alpha-Al2O3 (space group R-3c), C on O's site next to a vacancy of O, charge -1, spin 1/2, about C1 symmetry, nucleus: O with 4 Al at 1.88 to 1.99 Å, 1.95 Å from the atom with the most spin by HSE06 -> net p spin on the atom (in its PAW sphere) 0.016 electrons